First-principles data

Formula & Case & Functional & Remark & Result \\
\hline
amorphous InGaZnO$_{4}$ generated with a cooling rate of 270 K/ps & O atom (neighbours Zn at 1.84 Å (which has 3 O), Ga at 1.89 Å (5 O), Zn at 1.92 Å (4 O)), undefected host, quenched structure no. 2, broadening width 1 eV, energies corrected to reproduce the experimental peak in ZnO & r²SCAN with half a core hole & such values missed their lab check; a learned potential made the glass & O K-edge absorption onset at a cross section of 0.25 Mb 531.79 eV; intensity-weighted mean energy of the O K-edge absorption (528–548 eV) 539.47 eV; E$_{peak}$ (O K-edge XAS, peak 1 of 4) 534.9 eV; O K-edge absorption peak energy (2nd of 4 peaks) 541.4 eV; energy of the 3rd of 4 absorption maxima at the oxygen K edge 542.9 eV; O K-edge NEXAFS peak position (4th of 4) 545.3 eV \\
amorphous In-Ga-Zn oxide (In:Ga:Zn = 1:1:4) & O atom (neighbours Ga at 1.85 Å (which has 4 O), Zn at 1.99 Å (4 O), Zn at 2.06 Å (4 O), Zn at 2.40 Å (4 O); 2.82 Å from the defect) at an O vacancy (charge 0; the missing O was bonded to 2 Ga and 1 Zn; nearest metals Ga at 1.4 Å, Ga at 1.6 Å, Zn at 1.7 Å, Ga at 3.1 Å and Ga at 3.5 Å), 1 eV broadening, energy scale calibrated to ZnO's measured peak & r²SCAN with half a core hole & such values missed their lab check; a learned potential made the glass & O K-edge absorption onset at a cross section of 0.25 Mb 531.84 eV; intensity-weighted mean energy of the O K-edge absorption (528–548 eV) 538.56 eV; E$_{peak}$ (O K-edge XAS, peak 1 of 4) 534.9 eV; O K-edge absorption peak energy (2nd of 4 peaks) 537.4 eV; energy of the 3rd of 4 absorption maxima at the oxygen K edge 541.2 eV; O K-edge NEXAFS peak position (4th of 4) 543.0 eV \\
amorphous In-Ga-Zn oxide (In:Ga:Zn = 10:1:1) & O atom (neighbours In at 2.04 Å (which has 5 O), In at 2.08 Å (6 O), In at 2.09 Å (5 O)), defect-free, quenched sample 4, 1 eV broadening, energy scale calibrated to ZnO's measured peak & LAK with a full core hole on r²SCAN geometries & such values missed their lab check; a learned potential made the glass & O K-edge absorption onset at a cross section of 0.25 Mb 531.33 eV; intensity-weighted mean energy of the O K-edge absorption (528–548 eV) 538.75 eV; E$_{peak}$ (O K-edge XAS, peak 1 of 4) 533.1 eV; O K-edge absorption peak energy (2nd of 4 peaks) 538.4 eV; energy of the 3rd of 4 absorption maxima at the oxygen K edge 540.9 eV; O K-edge NEXAFS peak position (4th of 4) 544.1 eV \\
amorphous indium gallium oxide with an atomic In:Ga ratio of 3:1 & random O atom, no defects & r²SCAN with a full core hole & such values missed their lab check; a learned potential made the glass & site-averaged O K-edge XANES onset energy (32 sites, 0.25 Mb cross-section criterion, 1 eV broadening, energy scale aligned with the measured ZnO peak) 531.88 eV; O K-edge onset (σ = 0.25 Mb, 1 eV broadening, calibrated to expt. ZnO peak, min. of 32 sites) 531.11 eV; maximum O K-edge absorption onset over 32 sites (cross-section threshold 0.25 Mb, 1 eV broadening, calibrated to the measured ZnO peak) 532.64 eV; 1σ spread in the O K-edge onset energy across 32 sites 0.39 eV; mean O K-edge leading-edge position at 0.25 Mb for the 8 sites with 2 In and 1 Ga in the first coordination shell (1 eV broadening, calibrated to the experimental ZnO peak position) 531.78 eV; site-averaged O K-edge XANES onset energy (6 sites with 3 In nearest neighbors, 0.25 Mb cross-section criterion, 1 eV broadening, energy scale aligned with the measured ZnO peak) 531.44 eV \\